Computed values

Vanadium at the aluminum position in AlN (charge +1, spin 1/2, about Cs symmetry, nucleus: Al with 4 N at 1.87 to 1.93 Å, 3.07 Å from the atom with the most spin, mean of 2 alike) was studied in HSE06 (remark: sensitive to the k-mesh; the isotropic part lacks core polarization), where its isotropic ²⁷Al HFCC equals 14.3 MHz and its b(²⁷Al) = (A$_∥$ − A$_{iso}$)/2 equals 1.28 MHz. Gallium at the aluminum position complexed with carbon at the aluminum position in sapphire (Al$_2$O$_3$) (charge +2, spin 1/2, about C1 symmetry, nucleus: Al with 5 O at 1.80 to 1.94 Å, 1.88 Å from the atom with the most spin) was studied in r2SCAN on HSE06 geometries (remark: the isotropic part lacks core polarization), where its isotropic ²⁷Al HFCC equals -18.3 MHz and its b(²⁷Al) = (A$_∥$ − A$_{iso}$)/2 equals 0.86 MHz.